Within PBE, PtNiGe (100) (space group I-4m2) (5.8 Å thick film) is found to have an average nearest-neighbor distance of 2.407 angstrom, a slab thickness between the outermost nuclei of 4.129 angstrom and a shortest interatomic contact of 2.345 angstrom.
Within LDA, NaSbSe2 (space group C2/m) is found to have an average volume per atom of 24.4 Å^3/atom.